Calculated properties

crystal  system  functional  remark  principal ³¹P hyperfine value (smallest in size) [MHz]  principal ³¹P hyperfine value (middle in size) [MHz]  principal ³¹P hyperfine value (largest in size) [MHz]
zinc-blende GaP  gallium–phosphorus divacancy, charge -3, spin 1/2, about Cs symmetry, nucleus: P with 4 Ga at 2.35 to 2.39 Å, 2.39 Å from the atom with the most spin, mean of 2 alike  HSE06  the isotropic part lacks core polarization  108  112  155